titanium telluride (TiTe3) in P4/mmm, under biaxial strain of +2% in the (110) plane / PBEsol / a-axis lattice constant 4.292 Å / c lattice constant 6.174 Å / density 6.291 g/cm3 / mean distance to the closest neighbouring atom 2.997 Å / shortest bond length from Te to its first coordination sphere 2.997 Å / longest center-to-vertex distance in the Te coordination polyhedron 3.087 Å
chromium manganese telluride (CrMn3Te8) in R-3m / rev-vdW-DF2 / a-axis lattice constant 7.513 Å / c lattice constant 18.95 Å / density 6.654 g/cm3 / mean distance to the closest neighbouring atom 2.669 Å
intermetallic PdSn3 in Pmmn / r2SCAN / a-axis lattice constant 3.523 Å / b lattice parameter 6.011 Å / c lattice constant 8.833 Å / density 8.212 g/cm3 / mean distance to the closest neighbouring atom 2.781 Å
CsNaBi2Ti4O12 in Amm2, under biaxial strain of -1% in the (001) plane / HSE06 / a-axis lattice constant 7.536 Å / b lattice parameter 7.463 Å / c lattice constant 9.969 Å / density 5.671 g/cm3 / mean distance to the closest neighbouring atom 1.956 Å / shortest bond length from Na to its first coordination sphere 2.450 Å
intermetallic Rb3KZn2Pb2 in Pm, under biaxial strain of -1.5% in the (001) plane / r2SCAN / a-axis lattice constant 6.803 Å / b lattice parameter 6.588 Å / c lattice constant 7.321 Å / density 4.456 g/cm3 / mean distance to the closest neighbouring atom 3.230 Å / shortest bond length from Zn to its first coordination sphere 2.654 Å
palladium platinum silicide (PdPtSi2) in P4mm / r2SCAN / a-axis lattice constant 3.407 Å / c lattice constant 4.950 Å / density 10.33 g/cm3 / mean distance to the closest neighbouring atom 2.432 Å / shortest bond length from Si to its first coordination sphere 2.428 Å / longest center-to-vertex distance in the Si coordination polyhedron 2.546 Å
intermetallic YTi2Ir2 in I4/mmm / r2SCAN / a-axis lattice constant 4.232 Å / c lattice constant 10.71 Å / density 9.851 g/cm3 / mean distance to the closest neighbouring atom 2.680 Å
C4H6Cl10Ge4 in P-1, -0.5% strain applied along the [010] axis / HSE06+D3 / a-axis lattice constant 6.396 Å / b lattice parameter 8.512 Å / c lattice constant 9.358 Å / density 2.348 g/cm3 / mean distance to the closest neighbouring atom 1.669 Å / shortest bond length from C to its first coordination sphere 1.093 Å